[r²SCAN+rVV10, against HSE06's band edges] AgCd2AlTe4 (I-42m), Co on Al's site: acceptor ionization energy ΔEA from the valence band edge = 0.43 eV, distance of the deepest charge transition level from the closer band edge = 0.43 eV
[r²SCAN, against HSE06's band edges] LN-type zinc metatitanate, Lu atom occupying a Ti lattice site: acceptor ionization energy ΔEA from the valence band edge = 0.47 eV, distance of the deepest charge transition level from the closer band edge = 0.47 eV
[r²SCAN, against HSE06's band edges] Ga3AlP4 (I-42m), interstitial O: acceptor ionization energy ΔEA from the valence band edge = 2.09 eV, distance of the deepest charge transition level from the closer band edge = 0.20 eV
[r²SCAN, against HSE06's band edges] M'-YTaO4 (P2/c), Sr on Y's site: acceptor ionization energy ΔEA from the valence band edge = 0.83 eV, distance of the deepest charge transition level from the closer band edge = 0.83 eV, defect luminescence band maximum = 3.51 eV, classical carrier capture barrier ΔEb = 2.29 eV
[a hydrogen-like model (on r²SCAN+rVV10's band mass)] ZnInAsSe (R3m), interstitial F (remark: a hydrogen-like estimate): acceptor ionization energy ΔEA from the valence band edge = 0.04 eV, distance of the deepest charge transition level from the closer band edge = 0.04 eV
[r²SCAN, against HSE06's band edges] Ge3Si13 (P1), Cd on Ge's site: acceptor ionization energy ΔEA from the valence band edge = 0.26 eV, distance of the deepest charge transition level from the closer band edge = 0.31 eV
[r²SCAN, against HSE06's band edges] Ga2SiS (I-42d, #122), Mg atom occupying a Ga lattice site: acceptor ionization energy ΔEA from the valence band edge = 0.76 eV, distance of the deepest charge transition level from the closer band edge = 0.76 eV
[r²SCAN+rVV10, against HSE06's band edges] β-lead monoxide (Pbcm, #57), Rb atom occupying a Pb lattice site: acceptor ionization energy ΔEA from the valence band edge = 0.56 eV, distance of the deepest charge transition level from the closer band edge = 0.56 eV